First-principles data

At the MACE-MPA-0+D3(BJ) (machine-learned potential) level, orthorhombic TiO2 (space group Pnma) shows an energy relative to anatase of 71.12 meV/atom.